{"compound": "NaGe2N3", "space_group": "Cmc2_1, orthorhombic", "system": "[010] axis strained uniaxially by -2.25%", "method": "HSE06@PBE", "calculated band gap Eg [eV]": 3.71}
{"compound": "Zr3TiPt4Si4", "space_group": "Pm, monoclinic", "system": "(001)-plane biaxial strain: +2%, cell clamped out of plane", "method": "DFT-r2SCAN", "calculated band gap Eg [eV]": 0.00}